Simulation summary

With r²SCAN, we obtain for Zr3Fe2Ir (P4/mmm, no. 123) a free-carrier plasma energy without interband screening of 4.15 eV, a minimum unscreened ħω_p over polarizations of 3.92 eV, a lowest-energy plasmon of 13.24 eV, a solar absorptance of an opaque sample of 43 %, a visible light transmittance of a 10 nm film of 22 % and a hyperbolic bandwidth of 0.00 eV.

Calculations on BiCu2Te3 (Cc) with r2SCAN+rVV10 yield an E_form of -0.1 eV/atom.

Calculations on Sc4SnC2Bi (P-6m2, no. 187) with r²SCAN yield a resistivity × MFP, worst axis of 120 ×10⁻¹⁶ Ω m².

Calculations on Sr3Pd8In (R3m, no. 160) with r²SCAN yield an abs. cross section per particle volume (small sphere in water, 400–700 nm) of 20 μm²/μm³ and an abs. cross section per particle volume (small sphere in water, 700–1350 nm) of 4.1 μm²/μm³.